Relaxed structures from a DFT study of these cases:
- an O vacancy with added N near the interface of amorphous ZrO2 on amorphous SiO2
- an O vacancy near the interface of amorphous ZrO2 on amorphous SiO2

They can include metastable forms and reference structures, such as a clean host or a free molecule. Learned potentials proposed many of the starting structures, and made any amorphous part.

A periodic cell (NO149Si35Zr40, charge +4, net moment 1 μB), relaxed in r2SCAN:
225
Lattice="11 0 0 0 11 0 0 0 24.5741" pbc="T T T"
Si 8.01 2.325 0.188
Zr 3.221 10.754 0.16
O 7.069 3.694 0.277
O 0.621 8.642 0.33
O 1.218 3.25 0.492
Zr 4.343 7.601 0.776
O 7.041 1.202 0.932
O 9.354 2.749 1.02
Zr 10.706 4.685 1.018
O 8.847 5.784 1.121
O 6.258 8.042 1.223
Zr 10.753 10.276 1.169
O 1.559 0.245 1.276
O 9.002 8.655 1.359
Zr 7.247 10.011 1.475
O 3.946 0.82 1.835
O 3.282 9.159 1.942
O 9.085 0.109 2.024
Zr 2.257 2.136 2.005
O 0.638 5.985 2.275
O 4.213 3.291 2.366
O 3.494 6.637 2.426
Zr 5.703 1.895 2.555
Zr 7.854 4.909 2.65
O 0.247 9.079 2.894
O 5.803 10.712 2.92
O 0.307 1.663 2.998
O 7.442 2.939 2.96
Zr 9.313 1.891 3.089
O 9.8 4.191 3.107
Zr 1.756 7.672 3.152
O 7.604 9.166 3.347
O 1.766 3.66 3.361
O 5.96 5.339 3.415
Zr 9.398 8.268 3.409
Zr 3.907 4.954 3.549
Zr 3.74 10.431 3.5
O 8.273 6.512 3.927
O 2.739 1.113 4.033
Zr 0.33 5.073 4.289
O 8.277 0.588 4.436
O 10.948 7.165 4.512
O 2.833 8.744 4.546
O 5.6 1.617 4.556
O 2.215 5.994 4.617
Zr 1.155 2.076 4.931
Zr 6.725 10.164 4.866
O 9.992 2.389 5.216
O 3.849 3.711 5.278
Zr 6.65 6.203 5.286
O 6.151 8.217 5.415
O 9.234 9.001 5.407
O 4.677 10.305 5.36
O 0.328 0.169 5.497
O 4.564 6.193 5.512
O 7.385 4.364 5.657
O 1.218 3.895 5.861
O 10.089 5.313 5.944
Zr 9.312 0.403 6.143
Zr 4.466 1.964 6.095
Zr 4.203 8.275 6.109
Zr 9.941 7.362 6.362
Zr 8.963 3.69 6.529
Zr 2.809 5.129 6.528
O 2.34 1.449 6.689
O 7.408 10.608 6.781
O 8.04 6.694 7.026
Zr 1.248 10.514 7.13
O 0.448 8.424 7.205
O 8.51 1.838 7.32
O 6.026 2.672 7.384
O 2.846 9.359 7.414
O 3.391 6.854 7.642
O 4.654 0.727 7.908
O 3.565 3.691 7.853
O 1.199 5.713 7.942
O 5.182 8.75 7.958
O 10.442 10.894 7.952
Zr 6.867 0.838 8.341
O 5.733 5.641 8.412
O 9.165 4.276 8.514
Zr 2.348 2.23 8.697
O 0.613 3.002 8.668
Zr 1.671 7.625 8.669
O 2.108 0.247 9.031
Zr 5.405 3.641 8.992
Zr 7.881 6.005 8.959
Zr 4.006 10.201 9.042
O 9.847 6.672 9.286
Zr 4.99 7.334 9.279
Zr 0.094 4.771 9.441
O 8.572 0.9 9.72
O 6.108 10.364 9.683
O 6.981 7.593 9.823
O 3.227 8.329 9.792
O 0.467 9.042 9.89
O 6.342 2.109 9.967
Zr 10.327 10.816 9.969
O 7.097 4.449 10.097
O 3.82 2.689 10.195
Zr 8.304 2.826 10.495
O 1.113 6.511 10.48
O 9.134 9.361 10.906
O 9.958 3.93 11.05
Zr 10.367 7.678 10.983
O 0.134 1.218 11.052
O 1.517 4.12 11.114
Zr 7.088 9.342 11.116
N 4.401 5.67 11.341
O 5.087 8.354 11.377
O 3.883 10.671 11.353
Zr 4.184 1.63 11.835
O 8.783 6.698 11.874
O 5.212 5.206 11.996
Zr 0.28 2.817 12.202
Si 4.132 9.309 12.283
O 7.156 10.913 12.291
O 8.252 2.308 12.397
Zr 1.811 5.722 12.376
O 2.469 2.117 12.728
O 0.368 7.122 12.83
O 5.692 1.984 12.981
O 2.763 8.754 12.96
Si 7.189 1.305 13.116
O 7.077 8.156 13.098
Si 8.22 6.99 13.343
O 5.056 9.739 13.571
O 0.78 4.473 13.654
O 3.201 6.151 13.71
O 0.281 1.863 13.974
O 2.146 10.949 14.065
Si 1.827 1.504 14.155
O 7.615 5.745 14.162
O 9.328 7.766 14.251
Si 6.102 8.738 14.331
Si 10.902 7.51 14.385
Si 2.188 9.392 14.386
O 7.56 1.046 14.654
O 0.709 8.847 14.707
O 5.326 7.411 14.808
O 9.534 4.227 14.999
O 4.903 4.724 15.04
Si 4.229 6.2 14.967
Si 0.083 4.673 15.16
O 2.656 2.211 15.304
O 7.122 9.522 15.292
O 0.245 6.286 15.359
Si 8.151 4.93 15.483
O 3.112 9.131 15.66
Si 7.776 10.948 15.813
O 7.076 3.865 16.042
Si 5.479 3.895 16.334
O 9.328 10.95 16.284
O 0.709 3.942 16.424
O 3.503 6.427 16.391
O 4.911 2.388 16.498
O 8.494 6 16.646
Si 3.386 1.904 16.724
O 3.179 0.36 17.075
O 0.372 1.38 17.14
Si 3.483 9.786 17.101
O 6.996 0.32 17.169
O 5.058 9.662 17.294
Si 10.01 0.614 17.615
Si 0.954 2.842 17.606
O 4.968 4.666 17.675
O 2.555 2.757 17.817
Si 4.271 6.129 17.798
O 5.509 7.141 17.973
Si 6.26 10.284 18.149
Si 8.864 5.837 18.218
O 2.74 9.015 18.284
O 9.13 1.747 18.395
O 10.25 6.594 18.541
O 8.856 4.282 18.59
O 7.167 9.015 18.606
O 10.24 10.461 18.727
O 0.219 3.248 18.984
O 3.223 6.448 18.981
Si 6.599 7.57 19.074
Si 9.626 3.041 19.244
O 7.767 6.502 19.165
O 5.837 0.088 19.482
Si 2.659 7.91 19.461
O 1.134 7.81 19.852
Si 10.643 7.266 19.96
Si 9.733 10.15 20.239
O 9.736 8.543 20.401
O 5.969 7.571 20.554
O 8.257 10.723 20.58
Si 6.786 0.36 20.761
O 9.331 2.891 20.832
O 3.513 8.394 20.769
O 6.895 1.947 21.024
O 10.526 6.117 21.118
O 10.748 10.898 21.274
Si 4.687 7.559 21.514
Si 8.046 2.772 21.798
O 4.092 6.101 21.874
O 6.038 10.691 22.037
O 7.525 4.233 22.263
O 1.064 7.492 22.628
Si 0.314 0.338 22.704
O 0.903 1.864 22.705
Si 10.725 6.524 22.671
O 2.51 4.071 22.872
O 5.278 8.283 22.88
O 1.608 10.29 23.039
Si 3.789 5.067 23.093
O 8.344 1.996 23.216
O 5.061 4.065 23.215
O 9.43 7.347 23.162
Si 6.039 9.682 23.259
Si 6.559 4.554 23.523
Si 1.909 2.764 23.608
Si 1.514 8.682 23.583
O 10.916 5.324 23.752
O 10.338 0.074 23.948
O 6.635 6.094 23.932
O 7.495 9.405 23.926
O 3.071 8.687 24.044
O 3.035 1.756 24.227
O 3.688 5.959 24.435
Zr 8.056 7.392 24.509
O 5.227 10.262 24.561

A periodic cell (NO149Si35Zr40, charge +1), relaxed in r2SCAN:
225
Lattice="11 0 0 0 11 0 0 0 24.5741" pbc="T T T"
O 7.045 3.638 0.134
Zr 8.023 7.358 0.09
Si 8.039 2.325 0.172
Zr 3.233 10.694 0.248
O 0.733 8.581 0.508
O 1.158 3.265 0.573
O 7.078 1.182 0.879
Zr 4.327 7.547 0.904
O 9.346 2.768 1.059
Zr 10.592 4.669 1.149
O 8.714 5.74 1.288
O 6.237 8.032 1.274
Zr 10.743 10.206 1.294
O 1.518 0.208 1.359
O 9.016 8.64 1.482
Zr 7.311 10.064 1.545
O 3.938 0.812 1.872
O 3.404 9.224 1.907
O 9.097 0.143 2.073
Zr 2.218 2.105 2.075
O 4.14 3.279 2.376
O 0.521 5.958 2.41
O 3.365 6.676 2.484
Zr 5.67 1.897 2.585
O 7.396 2.918 2.899
Zr 7.74 4.916 2.916
O 5.877 10.802 2.928
O 0.266 1.704 3.089
O 0.192 9.07 3.067
Zr 9.306 1.941 3.177
O 9.755 4.176 3.223
Zr 1.661 7.626 3.32
O 1.768 3.678 3.435
O 5.809 5.44 3.397
O 7.638 9.229 3.447
Zr 3.776 4.921 3.549
Zr 3.714 10.448 3.535
Zr 9.37 8.247 3.629
O 2.619 1.08 3.987
O 8.207 6.576 4.048
O 8.321 0.636 4.513
Zr 0.259 5.038 4.456
O 2.768 8.792 4.541
O 5.487 1.732 4.593
O 2.16 6.013 4.669
O 10.875 7.085 4.722
Zr 1.18 2.108 5.042
Zr 6.762 10.225 4.959
O 7.383 4.355 5.207
O 4.758 10.238 5.218
O 9.944 2.543 5.333
O 3.917 3.959 5.343
Zr 6.535 6.293 5.391
O 6.255 8.274 5.527
O 9.22 8.884 5.63
O 0.306 0.296 5.679
O 4.53 6.368 5.674
O 1.267 3.95 5.918
Zr 4.232 8.438 6.223
Zr 9.293 0.576 6.283
Zr 4.589 2.269 6.273
O 10.073 5.246 6.268
O 2.554 1.721 6.636
Zr 8.649 3.825 6.579
Zr 2.817 5.286 6.639
Zr 9.844 7.28 6.698
O 7.442 10.738 6.857
O 7.818 6.372 7.077
O 2.98 9.855 7.111
Zr 1.06 10.185 7.152
O 8.443 1.982 7.398
O 0.562 8.215 7.354
O 4.975 0.675 7.525
O 6.033 2.984 7.648
O 3.226 7.095 7.653
O 3.486 3.823 8.004
O 1.221 5.616 8
O 5.108 8.872 8.004
O 10.138 10.612 7.963
Zr 6.805 1.018 8.39
O 0.263 2.912 8.515
Zr 2.107 2.281 8.579
O 8.764 4.266 8.667
O 5.561 5.775 8.676
O 1.654 0.258 8.79
Zr 3.88 10.555 8.916
O 9.676 6.784 8.97
Zr 10.732 4.721 9.116
Zr 1.684 7.402 9.053
Zr 7.638 6.086 9.211
Zr 5.146 3.863 9.367
Zr 4.761 7.544 9.457
O 3.067 8.852 9.626
O 3.708 1.603 9.668
O 6.015 10.578 9.698
O 8.51 1.036 9.848
O 6.84 7.788 9.832
O 0.397 8.847 10.029
Zr 10.2 10.723 9.964
O 6.132 2.249 10.248
O 3.172 6.453 10.335
O 6.903 4.571 10.418
O 0.645 6.068 10.453
Zr 8.181 2.938 10.677
O 2.089 3.602 10.706
O 10.126 3.733 10.933
O 9.028 9.271 10.864
O 0.112 0.962 11.142
N 3.555 3.816 11.146
Zr 10.32 7.56 11.098
Zr 6.985 9.501 11.064
O 5.02 8.477 11.419
O 8.577 6.421 11.505
O 3.938 10.788 11.553
Zr 4.273 1.795 11.71
Zr 2.345 5.527 11.891
Zr 0.493 2.649 12.056
Si 4.168 9.447 12.409
O 7.285 10.927 12.377
O 8.14 2.413 12.556
O 0.833 7.121 12.579
O 2.433 1.829 12.686
Si 8.23 6.849 13.028
O 7.161 8.088 12.988
O 5.638 1.839 13.126
O 2.817 8.907 13.101
Si 7.165 1.29 13.232
O 0.971 4.386 13.323
O 3.477 6.13 13.426
O 9.62 7.629 13.463
O 5.203 9.694 13.672
O 0.303 1.998 13.953
Si 0.148 7.321 14.032
O 7.787 5.732 14.075
Si 1.806 1.446 14.155
Si 6.26 8.641 14.291
O 1.741 10.891 14.405
Si 2.143 9.366 14.506
O 9.611 4.05 14.748
O 7.604 0.974 14.755
Si 0.192 4.47 14.79
Si 4.372 6.128 14.756
O 5.515 7.309 14.788
O 0.761 8.588 14.773
O 5.019 4.64 14.893
O 0.192 6.088 15.029
O 2.777 2.145 15.209
Si 8.328 4.836 15.342
O 7.311 9.371 15.284
O 3.159 9.174 15.728
Si 7.866 10.827 15.844
O 7.192 3.852 15.944
O 0.776 3.866 16.167
Si 5.587 3.871 16.212
O 3.57 6.359 16.159
O 9.419 10.862 16.33
O 5.012 2.372 16.452
O 8.758 5.859 16.528
Si 3.471 1.923 16.652
O 3.24 0.418 17.143
O 0.453 1.371 17.078
O 7.074 0.153 17.204
Si 3.467 9.832 17.167
Si 1.013 2.875 17.431
O 5.048 4.68 17.525
O 5.017 9.657 17.473
Si 10.13 0.58 17.611
Si 4.3 6.124 17.594
O 2.614 2.84 17.68
O 5.519 7.146 17.849
Si 8.961 5.763 18.134
O 2.607 9.055 18.279
Si 6.276 10.246 18.251
O 9.237 1.706 18.387
O 8.857 4.229 18.584
O 10.324 6.493 18.6
O 0.277 3.325 18.804
O 3.219 6.445 18.755
O 7.096 8.957 18.791
O 10.432 10.476 18.761
O 7.802 6.472 18.951
Si 6.565 7.448 19.032
Si 9.722 3.032 19.193
Si 2.681 7.864 19.373
O 5.939 0.161 19.532
O 1.222 7.636 19.939
Si 10.694 7.188 20.016
Si 9.87 10.136 20.25
O 9.835 8.525 20.367
O 5.937 7.17 20.49
O 8.395 10.736 20.523
O 3.642 8.367 20.593
Si 6.947 0.402 20.772
O 9.515 2.902 20.801
O 7.089 1.989 20.993
O 10.474 6.113 21.223
O 10.848 10.834 21.349
Si 4.704 7.506 21.468
Si 8.231 2.806 21.789
O 3.918 6.188 21.974
O 6.256 10.766 22.078
O 7.66 4.261 22.204
O 0.999 7.485 22.731
O 5.362 8.358 22.7
Si 0.345 0.268 22.815
O 0.896 1.811 22.819
Si 10.645 6.536 22.784
O 2.52 4.039 22.972
O 5.123 4.116 23.005
Si 3.802 5.052 23.139
O 8.514 2.031 23.208
O 1.647 10.228 23.161
O 9.38 7.399 23.263
Si 6.096 9.704 23.251
Si 6.618 4.562 23.418
Si 1.878 2.752 23.726
Si 1.548 8.611 23.71
O 10.808 5.335 23.865
O 6.687 6.096 23.851
O 7.492 9.379 24.02
O 10.344 10.941 24.018
O 3.129 8.563 24.065
O 2.992 1.747 24.353
O 3.817 5.836 24.549
O 5.199 10.31 24.464

A periodic cell (NO149Si35Zr40, charge +3, net moment 2 μB), relaxed in r2SCAN:
225
Lattice="11 0 0 0 11 0 0 0 24.5741" pbc="T T T"
Si 7.949 2.316 0.248
O 7.041 3.714 0.294
Zr 3.26 10.725 0.251
O 0.66 8.615 0.404
O 1.193 3.243 0.527
Zr 4.319 7.535 0.886
O 7.005 1.215 1.032
O 9.286 2.756 1.083
Zr 10.677 4.663 1.071
O 8.822 5.775 1.125
O 6.227 8.027 1.238
Zr 10.748 10.236 1.242
O 1.55 0.198 1.313
O 8.983 8.633 1.414
Zr 7.224 10.017 1.529
O 3.974 0.774 1.906
Zr 2.247 2.083 2.05
O 3.315 9.14 2.007
O 9.051 0.071 2.062
O 0.549 5.965 2.35
O 4.162 3.228 2.495
O 3.417 6.589 2.492
Zr 7.775 4.881 2.609
Zr 5.649 1.862 2.819
O 0.229 1.661 2.995
O 0.186 9.025 2.974
Zr 9.26 1.867 3.12
O 7.379 2.933 3.088
O 9.722 4.173 3.127
O 5.821 10.725 3.052
Zr 1.711 7.639 3.276
O 1.74 3.638 3.396
O 7.542 9.062 3.371
O 5.878 5.276 3.457
Zr 9.35 8.186 3.484
Zr 3.792 4.904 3.642
Zr 3.702 10.383 3.592
O 2.559 0.998 3.932
O 8.186 6.413 3.926
Zr 0.221 5.033 4.343
O 8.2 0.522 4.479
O 10.876 7.117 4.636
O 2.761 8.699 4.634
O 2.117 5.965 4.662
O 5.342 1.649 4.816
Zr 6.726 10.005 4.945
Zr 1.111 2.046 4.954
O 9.907 2.358 5.219
Zr 6.553 6.123 5.308
O 4.709 10.092 5.344
O 3.754 3.789 5.436
O 0.262 0.164 5.546
O 9.154 8.935 5.459
O 4.468 6.218 5.557
O 6.188 8.108 5.592
O 1.115 3.883 5.856
O 7.141 4.286 5.902
O 9.911 5.243 5.967
Zr 9.277 0.336 6.139
Zr 4.218 8.248 6.262
Zr 4.357 2.132 6.48
Zr 8.823 3.63 6.544
Zr 9.925 7.302 6.514
O 2.366 1.399 6.578
Zr 2.655 5.134 6.604
O 7.423 10.494 6.88
O 7.969 6.676 7.044
O 8.341 1.785 7.229
Zr 1.286 10.659 7.194
O 0.305 8.607 7.289
O 2.761 9.364 7.457
O 4.778 0.457 7.723
O 0.889 5.943 7.665
O 3.257 6.832 7.728
O 10.411 0.046 8.046
O 5.791 2.7 7.997
O 3.222 3.692 8.096
O 5.062 8.699 8.157
Zr 6.785 0.801 8.257
O 0.433 3.095 8.371
O 5.622 5.69 8.403
O 8.935 4.202 8.591
Zr 1.611 7.747 8.598
Zr 7.644 5.988 8.899
O 2.155 0.34 9.022
O 9.703 6.671 9.127
Zr 10.954 4.828 9.204
Zr 3.997 10.246 9.155
Zr 1.922 2.323 9.36
Zr 4.9 4.026 9.397
Zr 4.732 7.244 9.569
O 8.368 1.159 9.734
O 6.111 10.567 9.83
O 3.067 8.462 9.874
O 6.837 7.472 9.95
O 0.412 9.157 10.024
Zr 10.175 10.823 9.964
O 3.966 2.245 10.156
O 6.835 4.238 10.164
O 1.007 6.431 10.244
O 3.738 5.593 10.443
O 8.954 9.16 10.366
Zr 8.354 3.023 10.476
O 0.265 1.393 10.707
O 1.482 3.872 10.769
Zr 10.32 7.612 10.853
O 9.956 4.097 10.975
Zr 7.074 9.296 11.08
O 5.058 8.466 11.359
O 3.906 10.801 11.443
O 8.788 6.614 11.789
Zr 2.132 5.602 11.928
Zr 4.356 1.818 12.024
Zr 0.086 2.783 12.214
N 4.826 3.91 12.226
O 8.061 10.662 12.23
O 6.363 1.665 12.308
O 8.911 2.175 12.344
Si 4.197 9.458 12.312
O 5.618 4.77 12.468
O 2.392 2.054 12.626
O 0.591 7.05 12.581
Si 7.776 1.092 12.909
O 7.154 8.142 13.047
O 2.939 8.809 13.063
Si 8.304 6.981 13.267
O 0.893 4.378 13.396
O 3.26 6.109 13.488
O 5.308 9.877 13.47
O 0.241 1.821 13.964
O 9.525 7.759 13.997
Si 1.812 1.509 14.073
Si 0.099 7.41 14.117
O 2.087 10.95 14.116
O 7.689 5.832 14.199
Si 6.196 8.748 14.272
Si 2.253 9.405 14.423
O 7.75 0.959 14.52
O 0.827 8.727 14.643
O 9.59 4.188 14.706
O 5.298 7.481 14.669
Si 4.241 6.218 14.779
Si 0.168 4.598 14.896
O 4.967 4.776 14.97
O 0.35 6.189 15.119
O 2.722 2.238 15.166
O 7.213 9.47 15.29
Si 8.28 4.888 15.393
O 3.177 9.229 15.709
Si 7.867 10.92 15.762
O 7.145 3.887 15.968
O 0.662 3.879 16.234
O 3.506 6.453 16.211
Si 5.543 3.974 16.265
O 9.386 10.915 16.332
O 4.936 2.477 16.427
Si 3.401 2.008 16.63
O 8.786 5.825 16.599
O 7.018 0.365 17.058
O 3.182 0.487 17.067
O 0.407 1.387 17.138
Si 3.479 9.915 17.143
O 5.04 9.796 17.383
Si 0.941 2.895 17.5
Si 10.066 0.609 17.647
O 5.026 4.776 17.584
Si 4.286 6.23 17.628
O 2.551 2.896 17.68
O 5.512 7.265 17.792
Si 6.31 10.394 18.133
Si 8.933 5.784 18.209
O 2.683 9.15 18.299
O 9.179 1.743 18.425
O 10.309 6.517 18.608
O 7.172 9.093 18.591
O 8.794 4.278 18.746
O 3.245 6.551 18.819
O 10.33 10.478 18.772
O 0.217 3.339 18.876
O 7.766 6.57 18.94
Si 6.586 7.619 18.944
Si 9.663 3.044 19.279
Si 2.675 7.969 19.408
O 5.966 0.229 19.464
O 1.177 7.787 19.871
Si 10.689 7.238 20.002
Si 9.809 10.139 20.276
O 5.947 7.476 20.419
O 9.775 8.527 20.4
O 8.342 10.738 20.603
O 3.558 8.42 20.702
Si 6.888 0.415 20.776
O 9.464 2.852 20.887
O 7.014 1.999 21.041
O 10.565 6.116 21.18
O 10.827 10.844 21.334
Si 4.716 7.566 21.451
Si 8.164 2.779 21.856
O 4.065 6.146 21.888
O 6.124 10.748 22.038
O 7.669 4.251 22.312
Si 10.755 6.531 22.733
O 1.102 7.485 22.685
Si 0.371 0.298 22.774
O 0.955 1.828 22.76
O 5.34 8.337 22.762
O 2.562 4.042 22.919
O 5.139 4.09 23.098
Si 3.836 5.063 23.087
O 1.669 10.258 23.114
O 9.468 7.379 23.201
Si 6.071 9.71 23.244
O 8.349 1.983 23.285
Si 6.616 4.575 23.505
Si 1.932 2.754 23.676
Si 1.561 8.655 23.663
O 10.926 5.328 23.809
O 6.672 6.116 23.899
O 10.375 0.028 23.998
O 7.504 9.416 23.964
O 3.123 8.632 24.114
O 3.042 1.754 24.339
O 3.775 5.895 24.47
Zr 8.07 7.413 24.53
O 5.252 10.29 24.538

A periodic cell (NO149Si35Zr40, charge +4, net moment 1 μB), relaxed in r2SCAN:
225
Lattice="11 0 0 0 11 0 0 0 24.5741" pbc="T T T"
O 5.222 10.259 -0.001
Si 7.989 2.329 0.181
Zr 3.213 10.752 0.171
O 7.061 3.71 0.259
O 0.615 8.649 0.343
O 1.2 3.247 0.489
Zr 4.333 7.603 0.784
O 7.018 1.214 0.933
O 9.329 2.754 1.02
Zr 10.695 4.682 1.016
O 8.84 5.791 1.1
O 6.249 8.034 1.22
Zr 10.736 10.285 1.176
O 1.546 0.245 1.275
O 8.988 8.661 1.359
Zr 7.228 10.016 1.478
O 3.939 0.818 1.839
O 3.273 9.171 1.947
O 9.058 0.111 2.026
Zr 2.241 2.13 2.003
O 0.616 5.991 2.273
O 4.189 3.289 2.358
O 3.467 6.65 2.426
Zr 5.682 1.898 2.576
Zr 7.832 4.91 2.61
O 0.221 9.09 2.902
O 5.795 10.726 2.941
O 0.274 1.663 2.989
O 7.417 2.949 2.965
Zr 9.286 1.895 3.088
O 9.773 4.197 3.096
Zr 1.73 7.681 3.153
O 1.737 3.661 3.35
O 7.576 9.156 3.345
O 5.938 5.334 3.397
Zr 9.374 8.267 3.403
Zr 3.88 4.956 3.53
Zr 3.724 10.434 3.51
O 8.248 6.499 3.905
O 2.688 1.1 4.003
Zr 0.302 5.075 4.281
O 8.244 0.589 4.444
O 10.921 7.171 4.51
O 2.806 8.745 4.549
O 5.548 1.64 4.583
O 2.187 5.997 4.612
Zr 1.131 2.075 4.922
Zr 6.711 10.147 4.879
O 9.964 2.393 5.209
O 3.823 3.726 5.246
Zr 6.628 6.195 5.26
O 6.144 8.204 5.429
O 9.192 9.002 5.407
O 4.669 10.277 5.358
O 0.3 0.176 5.501
O 4.542 6.194 5.499
O 7.327 4.365 5.711
O 1.194 3.897 5.853
O 10.053 5.317 5.924
Zr 9.289 0.417 6.144
Zr 4.457 2.029 6.143
Zr 4.186 8.266 6.105
Zr 9.915 7.365 6.36
Zr 8.937 3.694 6.533
Zr 2.785 5.132 6.512
O 2.336 1.446 6.667
O 7.371 10.629 6.811
O 8.016 6.703 7.025
Zr 1.226 10.514 7.127
O 0.422 8.428 7.203
O 8.505 1.841 7.331
O 2.822 9.352 7.408
O 6.05 2.666 7.471
O 3.369 6.847 7.639
O 3.582 3.655 7.782
O 4.63 0.746 7.936
O 1.174 5.715 7.931
O 5.159 8.743 7.957
O 10.413 10.895 7.95
Zr 6.853 0.837 8.366
O 9.171 4.316 8.486
O 5.698 5.633 8.454
Zr 2.337 2.231 8.685
O 0.609 3.015 8.66
Zr 1.653 7.624 8.662
Zr 7.863 6 8.942
O 2.091 0.247 9.01
Zr 5.368 3.644 9.043
Zr 3.981 10.189 9.027
O 9.818 6.683 9.292
Zr 4.976 7.337 9.294
Zr 0.069 4.779 9.432
O 8.521 0.935 9.746
O 6.104 10.345 9.672
O 6.975 7.588 9.83
O 3.207 8.325 9.795
O 0.441 9.055 9.884
Zr 10.3 10.81 9.963
O 7.1 4.404 10.078
O 6.188 2.071 10.152
O 3.746 2.791 10.167
O 1.087 6.528 10.467
Zr 8.269 2.809 10.594
O 9.109 9.371 10.921
O 0.141 1.192 11.024
O 9.965 3.861 11.038
Zr 10.351 7.685 10.986
O 1.533 4.161 11.091
Zr 7.067 9.338 11.127
O 3.911 10.657 11.326
N 4.391 5.677 11.353
O 5.082 8.332 11.375
Zr 4.38 1.622 11.693
O 8.787 6.685 11.884
O 5.197 5.196 12.002
Zr 0.383 2.799 12.153
Si 4.127 9.301 12.273
O 7.081 10.937 12.288
Zr 1.816 5.745 12.371
O 8.211 2.308 12.478
O 2.605 2.066 12.619
O 0.365 7.134 12.823
O 2.761 8.72 12.937
O 5.668 2.001 13.077
O 7.08 8.15 13.102
Si 7.149 1.294 13.179
Si 8.226 6.986 13.353
O 0.78 4.473 13.619
O 5.048 9.708 13.57
O 3.196 6.127 13.725
O 0.417 1.852 13.904
O 2.224 10.922 14.042
Si 1.972 1.491 14.057
O 7.623 5.742 14.171
O 9.333 7.769 14.258
Si 6.091 8.71 14.336
Si 10.909 7.511 14.385
Si 2.21 9.371 14.372
O 7.553 0.995 14.694
O 0.723 8.848 14.701
O 5.327 7.377 14.805
O 9.543 4.216 14.987
Si 4.23 6.169 14.976
Si 0.095 4.659 15.133
O 4.913 4.699 15.052
O 2.753 2.209 15.234
O 0.257 6.274 15.341
O 7.105 9.479 15.314
Si 8.167 4.922 15.486
O 3.131 9.086 15.645
Si 7.772 10.894 15.845
O 7.095 3.861 16.054
Si 5.497 3.875 16.346
O 9.328 10.899 16.299
O 0.727 3.911 16.384
O 3.509 6.401 16.4
O 4.954 2.36 16.517
O 8.521 5.992 16.646
Si 3.42 1.881 16.678
O 3.19 0.335 17.016
O 0.375 1.349 17.114
Si 3.481 9.761 17.084
O 7 0.275 17.2
O 5.048 9.627 17.324
Si 10.02 0.588 17.612
Si 0.967 2.81 17.567
O 4.971 4.64 17.686
O 2.569 2.724 17.764
Si 4.277 6.105 17.806
O 5.523 7.108 17.981
Si 8.887 5.824 18.218
Si 6.25 10.25 18.178
O 2.71 9.004 18.26
O 9.144 1.729 18.385
O 10.268 6.592 18.544
O 8.889 4.269 18.583
O 7.161 8.986 18.64
O 10.253 10.449 18.737
O 0.244 3.219 18.953
O 3.226 6.443 18.981
Si 6.607 7.531 19.089
Si 9.652 3.021 19.231
O 7.786 6.476 19.169
Si 2.662 7.909 19.448
O 5.828 0.066 19.503
O 1.145 7.806 19.871
Si 10.653 7.262 19.965
Si 9.735 10.142 20.246
O 9.74 8.534 20.408
O 5.976 7.511 20.569
O 8.257 10.713 20.585
O 3.538 8.412 20.735
Si 6.79 0.361 20.766
O 9.355 2.876 20.822
O 6.912 1.951 21.002
O 10.533 6.112 21.121
O 10.746 10.891 21.282
Si 4.681 7.562 21.509
Si 8.063 2.769 21.783
O 4.047 6.126 21.888
O 6.043 10.723 22.058
O 7.548 4.234 22.244
O 1.064 7.49 22.639
Si 0.311 0.337 22.709
O 0.904 1.862 22.705
Si 10.726 6.523 22.672
O 2.511 4.071 22.884
O 5.269 8.303 22.866
O 1.604 10.288 23.048
Si 3.789 5.07 23.095
O 8.335 1.996 23.211
O 5.072 4.077 23.17
O 9.436 7.357 23.159
Si 6.031 9.693 23.262
Si 6.569 4.565 23.49
Si 1.904 2.763 23.612
Si 1.506 8.683 23.594
O 10.912 5.321 23.751
O 6.646 6.105 23.892
O 7.487 9.413 23.929
O 10.332 0.079 23.952
O 3.064 8.681 24.051
O 3.026 1.757 24.239
O 3.714 5.941 24.454
Zr 8.052 7.403 24.494
